DFT results

one adsorbed Na atom on the bare (100) surface of TiN; transition-state theory on rev-vdW-DF2 with r²SCAN+rVV10's prefactor (remark: the same calculation in r2SCAN+rVV10 missed its lab check on barriers; the program warned about an electronic state); rate per path of hopping in the easiest direction (25 °C): 5.8e+10 s⁻¹
indium adatom on zirconium (0001); transition-state theory on RPBE with PBEsol's prefactor (remark: the same calculation in r2SCAN+rVV10 missed its lab check on barriers; the program warned about an electronic state; the slab's magnetism may be an artefact); rate per path of hopping in the easiest direction (25 °C): 5.8e+10 s⁻¹
osmium adatom on gold (100); transition-state theory on RPBE with r²SCAN+rVV10's prefactor (remark: the same calculation in r2SCAN+rVV10 missed its lab check on barriers; the adatom is metastable, as it's lower once it enters or rearranges the surface); rate per path of hopping in the easiest direction (25 °C): 1.3e-12 s⁻¹; rate per path of hopping in the easiest direction (100 °C): 1.1e-07 s⁻¹; rate per path of hopping in the easiest direction (250 °C): 0.044 s⁻¹; rate per path of hopping in the easiest direction (400 °C): 56 s⁻¹
a single Co adatom on Rh(111) with a quarter monolayer of C; transition-state theory on r²SCAN+rVV10 with PBEsol's prefactor (remark: not checked against measurements; the search for paths was incomplete; the slab's magnetism may be an artefact; the added element's arrangement is assumed); rate per path of hopping in the easiest direction (25 °C): 8.3e-08 s⁻¹; rate per path of hopping in the easiest direction (100 °C): 0.00085 s⁻¹; rate per path of hopping in the easiest direction (250 °C): 32 s⁻¹; rate per path of hopping in the easiest direction (400 °C): 11000 s⁻¹
phosphorus adatom on molybdenum (211); transition-state theory on PBEsol with r²SCAN+rVV10's prefactor (remark: the same calculation in r2SCAN+rVV10 missed its lab check on barriers); rate per path of hopping in the easiest direction (25 °C): 720 s⁻¹; rate per path of hopping in the easiest direction (100 °C): 67000 s⁻¹; rate per path of hopping in the easiest direction (250 °C): 1.2e+07 s⁻¹; rate per path of hopping in the easiest direction (400 °C): 2e+08 s⁻¹
isolated Mg adatom on single-layer MoTe2; transition-state theory on PBEsol with r²SCAN+rVV10's prefactor (remark: the same calculation in r2SCAN+rVV10 missed its lab check on barriers; only a scale, as the barrier is under 3 kT); rate per path of hopping in the easiest direction (100 °C): 1.9e+11 s⁻¹; rate per path of hopping in the easiest direction (250 °C): 4.4e+11 s⁻¹; rate per path of hopping in the easiest direction (400 °C): 7e+11 s⁻¹
isolated Ti adatom on single-layer WSe2; transition-state theory on rev-vdW-DF2 with r²SCAN+rVV10's prefactor (remark: the same calculation in r2SCAN+rVV10 missed its lab check on barriers; a closer site of lower spin may have been missed); rate per path of hopping in the easiest direction (25 °C): 1.8e+06 s⁻¹; rate per path of hopping in the easiest direction (100 °C): 4.3e+07 s⁻¹; rate per path of hopping in the easiest direction (250 °C): 1.5e+09 s⁻¹; rate per path of hopping in the easiest direction (400 °C): 1.1e+10 s⁻¹
adsorbed H monomer on ML 1T-HfSe2; transition-state theory on rev-vdW-DF2 with r²SCAN+rVV10's prefactor (remark: the same calculation in r2SCAN+rVV10 missed its lab check on barriers); rate per path of hopping in the easiest direction (25 °C): 5.7e+10 s⁻¹; rate per path of hopping in the easiest direction (100 °C): 1.6e+11 s⁻¹; rate per path of hopping in the easiest direction (250 °C): 5.1e+11 s⁻¹; rate per path of hopping in the easiest direction (400 °C): 1e+12 s⁻¹
gold adatom on iridium (110); transition-state theory on RPBE with PBEsol's prefactor (remark: the same calculation in r2SCAN+rVV10 missed its lab check on barriers); rate per path of hopping in the easiest direction (25 °C): 570000 s⁻¹; rate per path of hopping in the easiest direction (100 °C): 1.1e+07 s⁻¹; rate per path of hopping in the easiest direction (250 °C): 3.5e+08 s⁻¹; rate per path of hopping in the easiest direction (400 °C): 2.3e+09 s⁻¹
indium adatom on platinum (111); transition-state theory on r²SCAN+rVV10 (remark: this method missed its lab check on barriers; the program warned about an electronic state; only a scale, as the barrier is under 3 kT); rate per path of hopping in the easiest direction (250 °C): 1.3e+11 s⁻¹; rate per path of hopping in the easiest direction (400 °C): 2.2e+11 s⁻¹
isolated Ir_ad on Ag(111) (biaxial tension, ε = 3%); transition-state theory on RPBE with r²SCAN+rVV10's prefactor (remark: not checked against measurements; the search for paths was incomplete; a saddle lies slightly off the traced path; functionals disagree on its spin; only a scale, as the barrier is under 3 kT); rate per path of hopping in the easiest direction (100 °C): 1.5e+11 s⁻¹; rate per path of hopping in the easiest direction (250 °C): 3e+11 s⁻¹; rate per path of hopping in the easiest direction (400 °C): 4.4e+11 s⁻¹
indium adatom on rhenium (0001); transition-state theory on r²SCAN+rVV10 (remark: this method missed its lab check on barriers); rate per path of hopping in the easiest direction (25 °C): 1.8e+10 s⁻¹; rate per path of hopping in the easiest direction (100 °C): 4.4e+10 s⁻¹
single Ni adatom on monolayer h-BN under 1.5% of biaxial tension; transition-state theory on PBEsol (remark: the same calculation in r2SCAN+rVV10 missed its lab check on barriers; the prefactor is assumed, and may be tenfold off); rate per path of hopping in the easiest direction (25 °C): 2.7e+07 s⁻¹; rate per path of hopping in the easiest direction (100 °C): 4.1e+08 s⁻¹; rate per path of hopping in the easiest direction (250 °C): 9.6e+09 s⁻¹; rate per path of hopping in the easiest direction (400 °C): 5.9e+10 s⁻¹
a single Ga adatom on Hf(0001); transition-state theory on r²SCAN+rVV10 with PBEsol's prefactor (remark: this method missed its lab check on barriers; the slab's magnetism may be an artefact); rate per path of hopping in the easiest direction (25 °C): 7.2e+07 s⁻¹; rate per path of hopping in the easiest direction (100 °C): 6.3e+08 s⁻¹; rate per path of hopping in the easiest direction (250 °C): 7.6e+09 s⁻¹; rate per path of hopping in the easiest direction (400 °C): 3e+10 s⁻¹
manganese adatom on palladium (100); transition-state theory on RPBE with PBEsol's prefactor (remark: the same calculation in r2SCAN+rVV10 missed its lab check on barriers; the slab's magnetism may be an artefact); rate per path of hopping in the easiest direction (25 °C): 1.8 s⁻¹; rate per path of hopping in the easiest direction (100 °C): 550 s⁻¹; rate per path of hopping in the easiest direction (250 °C): 360000 s⁻¹; rate per path of hopping in the easiest direction (400 °C): 1.3e+07 s⁻¹
single Co adatom on the Cu_0.75Mn_0.25 top layer of Cu(111); transition-state theory on RPBE with PBEsol's prefactor (remark: not checked against measurements; the added element's arrangement is assumed; only a scale, as the barrier is under 3 kT); rate per path of hopping in the easiest direction (25 °C): 3.5e+11 s⁻¹; rate per path of hopping in the easiest direction (100 °C): 5.5e+11 s⁻¹; rate per path of hopping in the easiest direction (250 °C): 9.1e+11 s⁻¹; rate per path of hopping in the easiest direction (400 °C): 1.2e+12 s⁻¹